DFT results

r2SCAN+U run on BiMn2O2(AsO4) (Pnma, orthorhombic) finished: E_form = -1.75 eV atom⁻¹
r2SCAN+U run on Sr3NiPtO6 (R-3c) finished: E_form = -2.22 eV atom⁻¹
DFT-r2SCAN run on Ba4Cu3ScO9 (Pm-3n) finished: E_form = -2.28 eV atom⁻¹
r2SCAN+rVV10 run on MgMnSe2 (P-4m2, tetragonal) finished: E_form = -1.17 eV atom⁻¹
r2SCAN+U run on La3MoO7 (Pmn21, orthorhombic) finished: E_form = -3.31 eV atom⁻¹
DFT-r2SCAN run on TiV2O7 (Pa-3, cubic) finished: E_form = -2.75 eV atom⁻¹
DFT-r2SCAN run on MgHgO2 (C2/c) finished: E_form = -1.64 eV atom⁻¹
DFT-r2SCAN run on ZnIrF6 (R-3, rhombohedral) finished: E_form = -2.01 eV atom⁻¹